First-principles data

Crystal  Space group  System  Method  Remark  Result
uncovered (111) face of rhodium  -  N atom (bonded to 2 C and Zr, and to Rh of the surface; one of 3 alike) of intact adsorbed Zr(NMe2)4, adsorbed at an areal density of 1.01/nm²  r2SCAN on r2SCAN+rVV10 geometries  -  ground-state partial charge on N from Bader analysis -1.19 e; Bader charge of N with the core hole (hole charge included) -1.18 e; increase in the adsorbate's Bader electron population with the core hole (an overestimate of the charge transfer) 0.67; initial-state ΔBE(N 1s) range across like atoms (max − min) 0.05 eV
CH₃NH₂* → CH₃* + NH₂* on Ir(111)  -  -  harmonic transition-state theory on RPBE//rev-vdW-DF2  a stray imaginary mode, so a lower structure may lie near  log10 k_fwd (s⁻¹) at 200 °C -13.6; log10 k_fwd (s⁻¹) at 300 °C -8.8; log10 k_fwd (s⁻¹) at 400 °C -5.4; log₁₀(k_−1/s⁻¹), reverse step, per site with θ = 1 for each reacting adsorbate, T = 300 °C -7.0; log10 of the reactive sticking coefficient at 300 °C -20.0
P42/nmc HfO₂ containing 6.25 cation% La, 6.25 cation% Y and compensating vacancies on 3.12% of O sites  -  zero external stress, random alloy modelled by one Hf₂₈La₂Y₂O₆₂ SQS  HSE06  the same calculation in r2SCAN+rVV10 missed its lab check; the tetragonal cell is distorted, and is tetragonal only on average  ⟨ε^S⟩, static relative permittivity 32.3; ε_min^S (static, smallest principal value) 21.9; intermediate principal static dielectric constant at constant strain 34.4; highest principal static relative permittivity at constant strain 40.5
hafnium oxide  Pca2₁, #29  Agᵢ migration, path: the lowest for long-range travel along one line, charge 0  r²SCAN  a rival form or path lies close; the supercell may bias an open shell's anisotropy; not checked against measurements  energy barrier to migration with the cell volume changed hydrostatically by -1.5% 1.214 eV; energy barrier to migration with the cell volume changed hydrostatically by +1.5% 1.097 eV; migration energy at -2% biaxial strain in the (001) plane 1.517 eV; hopping barrier at ε = -1% under uniaxial stress σ ∥ [100] 1.203 eV; hopping barrier at ε = +1% under uniaxial stress σ ∥ [100] 1.106 eV
O-covered diamond(100) at 7.9 O atoms/nm², starting from the clean (2×1) symmetric-dimer surface  -  lateral cell area of 1.01 nm²  HSE06//r2SCAN+rVV10  a rebuilt layer, which a real surface needn't reach; r2SCAN+rVV10 missed its lab check on level shifts; r2SCAN+rVV10's magnetism here may be an artefact  highest occupied energy level of the slab with respect to vacuum -8.12 eV; E_LUMO − E_vac of the slab -4.68 eV
Cl⁻ + NbCl₄⁺ ion-pair channel of gas-phase NbCl₅ under electron impact  -  -  CCSD(T)//ωB97X-D3(BJ)  not checked against measurements  Eth (thermochemical, 0 K) 7.10 eV
indium gallium zinc oxide  R3m, #160  Cd_Ga  DD-RSH-CAM  a lower state may be missing; the host's gap may be too wide; this method missed its lab check  (0/1−) charge transition level above the VBM 2.00 eV; (0/1−) charge transition level below the CBM 2.47 eV
amorphous In-Ga-Zn-O (In:Ga:Zn = 5:1:6)  -  Zn atom (bonded to 4 O; 3.81 Å from the defect) at an O vacancy holding one H (charge +1; as H on metal; the missing O was bonded to 2 In and 2 Zn; nearest metals Zn at 2.0 Å, In at 2.3 Å, Zn at 2.4 Å, In at 2.5 Å and Zn at 2.9 Å)  HSE06 on r2SCAN geometries  such values missed their lab check; a learned potential made the glass  ⁶⁷Zn quadrupolar coupling constant C_Q 17.6 MHz
rutile TiO2 with 2 Al for Ti and 1 O vacancy in 16 formula units  -  lowest arrangement found, (001) film at +1% biaxial strain, space group Fmm2, the ideal rutile cell's axes a ≤ b  LDA  the same calculation in r2SCAN+rVV10 missed its lab check; the rutile cell can't hold a distortion that may lower it; functionals disagree on whether it's polar; the cell is polar, so this may be a frozen ferroelectric's response; r2SCAN+rVV10 missed a lab check of how strain shifts anatase's soft mode; undoped rutile TiO2 comes out much too soft  soft-mode frequency ωs in the a direction 70 cm-1; ω_soft (E ∥ b) 70 cm-1; soft-mode frequency along the c axis 33 cm-1; fractional soft-mode contribution to ε_ion along a 0.55; soft-mode fraction of the ionic dielectric tensor component ε_ion,bb 0.55; fraction of the c-axis ionic permittivity due to the soft mode 0.90
amorphous Al2O3 with 7.2 OH per nm²  -  reaction EtOH → OEt* + H* (by O-H scission; EtOH = ethanol), 1.11 nm² cell, gas at 10 Pa  transition-state theory on HSE06-D3(BJ)//r2SCAN+rVV10  r2SCAN+rVV10 missed its lab check on sticking probabilities; one patch of a glass that a learned potential made; the slab has a lower form; with estimated vibrations  log k (base 10, k in s⁻¹) for the surface reaction from the adsorbed state at 250 °C 8.6
alpha-quartz SiO2  P3221  Nb on Si's site, charge +1  r²SCAN  such values missed their lab check; the frozen core may make Si's shifts 10 to 20% too large  initial-state Si 2p core-level shift (CLS) in binding energy vs. pristine bulk, mean over 4 atoms 3.3 Å from the defect centre 1.01 eV
molecular O₂ interstitial defect in amorphous InGaO (In/Ga = 3/1)  -  at a site beside a void where it rests at charge 0 as a triplet O2 molecule, with O bonded to In at 2.57 Å, and O bonded to In at 2.47 Å, Fermi level at the conduction band minimum, against O2 gas  HSE06  a learned potential made the glass; not checked against measurements, and a related check on crystals missed; without dispersion; one site in one model  formation energy in charge state 0 1.72 eV; formation energy in charge state -1 0.96 eV; formation energy in charge state -2 0.45 eV
otherwise clean Si₀.₇₅Ge₀.₂₅(001)-(2×1)  -  reaction Cl* + H* → HCl(g) (recombinative desorption) at the two atoms of one dimer (Si-Cl and Si-H), 2.41 nm² slab cell  HSE06-D3(BJ)//r2SCAN+rVV10  not checked against measurements; one random arrangement of the alloy; the surface rearranged as it relaxed  energy of reaction to the separated products 2.80 eV; ΔEr to the adsorbed product state, prior to desorption 2.38 eV; desorption energy of the volatile product 0.42 eV
4H-SiC  P63mc  interstitial Ag, net spin 1 μB at charge 0 and 0 μB at charge -1, in a metastable form at charge 0  r²SCAN  one charge is never the lowest (negative U); such values missed their lab check  relaxation energy in charge state 0, from the equilibrium geometry of charge state -1 0.42 eV; Huang–Rhys factor on the q = 0 potential energy surface, starting from the q = -1 structure 7.2; energy of the effective phonon mode at charge 0, 1D configuration coordinate for the 0/-1 transition 51 meV; relaxation energy in charge state -1, from the equilibrium geometry of charge state 0 0.40 eV; Huang–Rhys factor on the q = -1 potential energy surface, starting from the q = 0 structure 6.5; energy of the effective phonon mode at charge -1, 1D configuration coordinate for the 0/-1 transition 53 meV
uncovered (110) face of molybdenum  -  surface Mo atom (bonded to 10 Mo, and to Zn of the adsorbate; level with the adsorbate-free surface's top heavy atom; one of 4 alike) beside the adsorbed product of the step ZnEt* → Zn* + Et* (earlier: ZnEt2 dissociates at its bond to Et), adsorbed at an areal density of 0.89/nm²  r2SCAN+rVV10  the product may have lower forms  shortest Mo–Mo bond length 2.64 Å; Mo-Mo bond length (max) 3.26 Å; Mo(surface)-Zn(adsorbate) bond distance 2.57 Å
amorphous In-Ga-Zn oxide (In:Ga:Zn = 1:3:2)  -  Ga atom (bonded to 6 O; to 4 O without the defect; 3.80 Å from the defect) at interstitial H (charge -1; as H on metal; nearest metals In at 1.7 Å, Zn at 1.9 Å, Ga at 2.3 Å, Ga at 2.9 Å and In at 3.3 Å)  r²SCAN  not checked against measurements; a learned potential made the glass; usually not the lowest form at this charge; without the cell's charged background, about 0.2 eV higher per unit of positive charge; with the core hole its sign may differ  initial-state ΔBE(Ga 1s) vs. the Ga mean in the defect-free film -0.21 eV; initial-state Ga 1s core-level binding energy shift relative to the same atom in the defect-free structure -0.50 eV
gas-phase dissociation GaMe2(OH2) → GaMe2 + H2O  -  -  PBE0-D3(BJ)//ωB97X-D3(BJ)  not checked against measurements  bond dissociation energy D_0 0.28 eV
clean NiSi(010) surface (indexed in Pnma with b as the shortest axis)  -  N atom (bonded to H and 2 C, and to Si of the surface) of intact adsorbed HNEtMe, adsorbed at an areal density of 0.89/nm²  PBEsol ΔSCF on r2SCAN+rVV10 geometries  its lab check passed, but had no case like this; the thin slab distorts; the surface is metastable, as it has a lower form  Fermi-referenced N 1s XPS binding energy calibrated to a single measured peak 400.92 eV
polar o-Hf₀.₅Zr₀.₅O₂ co-doped with cation-site V (6.25%) and anion-site N (3.12%)  -  unstressed, one Hf₁₅Zr₁₅V₂O₆₂N₂ SQS, uniform polarization inversion, SA-type oxygen displacement across the cation planes, Pbcm structure on the path  r2SCAN+rVV10  -  mean anion–cation relative displacement 0.730 Å; path-averaged Z* per anion -2.05 e
gas-phase dissociative electron attachment e⁻ + PhEt → C8H9⁻ (SMILES C[CH]c1ccccc1) + H  -  parent molecule: ethylbenzene  CCSD(T)//ωB97X-D3(BJ)  not checked against measurements  Eth (thermochemical, 0 K) 2.93 eV
P21/c Hf₀.₅Zr₀.₅O₂ with 3.12% of the cations replaced by Sr, charge-balanced by O vacancies at 1.56% site concentration  -  epitaxially strained to the (001) plane of the polar phase at -3% biaxial strain, in its own lowest-energy orientation, single Zr₁₆Hf₁₅SrO₆₃ SQS  r2SCAN+rVV10  -  effective CN of O 3.3; average length of bonds to O 2.106 Å
gaseous InCl(OMe)  -  name: chloro(methoxo)indium  binary-encounter-Bethe (BEB) theory on Hartree-Fock orbitals with an ωB97M-V threshold  not checked against measurements  total electron-impact ionization cross section at 70 eV 11.2 Å²; total electron-impact ionization cross section at 100 eV 11.1 Å²; total electron-impact ionization cross section at 200 eV 9.09 Å²; total electron-impact ionization cross section at 500 eV 5.54 Å²; total electron-impact ionization cross section at 1000 eV 3.43 Å²
amorphous In-Ga-Zn-O (In:Ga:Zn = 5:1:3)  -  O atom (bonded to 3 In and 1 Zn; 2.74 Å from the defect) at interstitial H (charge +1; as a hydroxyl; nearest metals Zn at 2.4 Å, In at 2.7 Å, Ga at 2.8 Å, In at 2.8 Å and Zn at 3.0 Å)  HSE06 on r2SCAN geometries  such values missed their lab check; a learned potential made the glass  ¹⁷O QCC (C_Q) -3.04 MHz
copper dialuminide  I4/mcm, #140  C-N interstitial pair, θ phase, 96-atom host supercell, pair separation 2.78 Å, 2 common host neighbors, C coordinated by 4 Al and N by 4 Al  r²SCAN  not checked against measurements  binding energy of the complex (positive if association is favoured) -0.634 eV
IrH(PF₃)₂* dissociation into IrH(PF₃)* and PF₃* on the Al/Ir-terminated IrAl(110) surface  -  -  r2SCAN+rVV10//rev-vdW-DF2  the same calculation in rev-vdW-DF2 missed its lab check; only an estimate, as no saddle converged  forward barrier Ea,fwd, referenced to the adsorbed reactant 1.00 eV
copper  Fm3̄m, #225  substitutional Si-F pair (both on Cu sites), 1.80 Å pair in a 108-site cell, parent sites 2.53 Å apart, 4 host atoms common to both first shells  PBEsol on rescaled r2SCAN geometries  the same calculation in r2SCAN missed its lab check on indium's pairs in Cu and Ag  binding energy of the complex (positive if association is favoured) -0.037 eV
the reaction CO2* → CO* + O* on Ru(0001) precovered with 5.9 CO per nm²  -  1.02 nm² cell  rev-vdW-DF2  not checked against measurements  surface reaction energy ΔE, each adsorbate in its own cell -1.25 eV
pair of identically oriented InSe monolayers stacked as AbbA BccB  -  in-plane lattice strained -1% along both axes, site letters run upward, cations lowercase and anions uppercase  LDA  not checked against measurements  vertical separation between the closest atomic planes of neighboring layers 2.894 Å; out-of-plane potential difference (top minus bottom, in vacuum) -18.4 mV; interlayer shear phonon frequency with the layers treated as rigid 13.8 cm-1; wavenumber of the rigid-layer breathing mode 24.3 cm-1; site-averaged interlayer electrostatic potential difference φ_upper − φ_lower -19.6 mV
anatase TiO₂ co-doped with 1 Be and 1 W on Ti sites per 8 formula units  -  most stable ordering identified (P1), optimized at zero stress, undistorted anatase axes labeled so that a ≤ b, single-domain state at 0 K and fixed strain  LDA  the same calculation in r2SCAN+rVV10 missed its lab check; the cell is polar, so this may be a frozen ferroelectric's response  relative permittivity εr in the a direction from the D–E chord between ±1 MV/cm 39.4; polarization change ΔP along a under 1 MV/cm applied in the dielectrically stiffer sense 3.39 μC cm⁻²; dielectric energy density under 1 MV/cm applied in the less polarizable sense along a 1.69 J/cm³; induced polarization along the a axis at 1 MV/cm for the softer field polarity 3.41 μC cm⁻²; capacitive energy density at an a-axis electric field of 1 MV/cm with the softer polarity 1.70 J/cm³
the aqueous reaction CH3C(O)OOH + GeH2(GeH3)2 → CH3COOH + GeH(OH)(GeH3)2  -  undissociated molecules at 1 mol/L in pure water, no explicit solvent  DLPNO-CCSD(T)/CBS//B3LYP-D4 plus ωB97M-V/SMD solvation  checked against only a few measurements  ΔG_rxn at 25 °C -361.4 kJ mol⁻¹
the reaction Mo((CH3)3CN)2(CH3NCH2)(N(CH3)2)* → Mo((CH3)3CN)2(N(CH3)2)* + CH3NCH2* on Si-terminated Mo3Si(110)  -  -  harmonic transition-state theory on rev-vdW-DF2  this method missed its lab check on barriers; the barrier may be too low, as DFT didn't follow the whole path  log10 k_fwd (s⁻¹) at 200 °C 9.4; log10 k_fwd (s⁻¹) at 300 °C 10.1; log10 k_fwd (s⁻¹) at 400 °C 10.5; log₁₀(k_−1/s⁻¹), reverse step, per site with θ = 1 for each reacting adsorbate, T = 300 °C 3.2
germanium  Fd3̄m, #227  Ag interstitial at the (111) intrinsic stacking fault, q = +1  r2SCAN (VASP)  not checked against measurements  segregation energy at the lowest-energy site in the fault (negative = bound) -0.260 eV